First-principles data

Compound & Symmetry & Method & Result & expt. \\
\hline
monoclinic HfI4 & C2/c & r2SCAN shifted to the HSE06 gap + SOC & refractive index at 589 nm (at 39° from c) 2.45; refractive index at 589 nm (along b) 2.52; refractive index at 589 nm (at 12° from a) 2.53 & - \\
Ca5In2Sb6 & Pbam & r2SCAN+rVV10 shifted to the HSE06 gap & refractive index at 589 nm (along a) 4.26; refractive index at 589 nm (along b) 4.32; refractive index at 589 nm (along c) 4.11 & - \\
triclinic C11H11N3S2 & P-1 & r2SCAN+rVV10 shifted to the HSE06 gap & refractive index at 589 nm (at 54° from c) 1.70; refractive index at 589 nm (at 29° from a) 2.03; refractive index at 589 nm (at 35° from b) 2.15 & - \\
tetragonal AgCuPtF6 & P42nm & r2SCAN shifted to the HSE06 gap & refractive index at 589 nm (across c) 2.90; refractive index at 589 nm (along c) 2.39 & - \\
rhombohedral BiOF & R-3m & r2SCAN shifted to the HSE06 gap + SOC & refractive index at 589 nm (across c) 2.25; refractive index at 589 nm (along c) 2.18 & BiOF (zavaritskite, P4/nmm): refractive index = 2.213 (at 589 nm, in the basal plane), refractive index = 2.213 (at 589 nm) \\
triclinic Ag10Ge4O13 & P-1 & r2SCAN shifted to the HSE06 gap & refractive index at 589 nm (at 9° from a) 2.36; refractive index at 589 nm (at 6° from b) 2.39; refractive index at 589 nm (nearly perpendicular to the ab plane) 2.41 & - \\
orthorhombic Na3RaAs2 & Immm & r2SCAN+rVV10 shifted to the HSE06 gap & refractive index at 589 nm (along a) 3.46; refractive index at 589 nm (along b) 3.59; refractive index at 589 nm (along c) 2.97 & - \\
trigonal BiSiTe3 & P-31m & r2SCAN+rVV10 shifted to the HSE06 gap & refractive index at 589 nm (across c) 5.59; refractive index at 589 nm (along c) 4.64 & - \\
monoclinic Mg2MnSc2S6 & C2/m & r2SCAN shifted to the HSE06 gap & refractive index at 589 nm (nearly perpendicular to the ab plane) 2.50; refractive index at 589 nm (at 3° from a) 2.59; refractive index at 589 nm (along b) 2.64 & - \\
orthorhombic Mn2O(PO4) & Pnma & r2SCAN+U shifted to the HSE06 gap & refractive index at 589 nm (along a) 2.15; refractive index at 589 nm (along b) 2.24; refractive index at 589 nm (along c) 2.11 & - \\
rhombohedral CeIrH6 & R-3m & r2SCAN shifted to the HSE06 gap & refractive index at 589 nm (across c) 2.30; refractive index at 589 nm (along c) 2.33 & - \\
monoclinic K2GeTe4 & P21/c & r2SCAN+rVV10 shifted to the HSE06 gap & refractive index at 589 nm (at 19° from a) 2.99; refractive index at 589 nm (at 33° from c) 3.50; refractive index at 589 nm (along b) 3.50 & - \\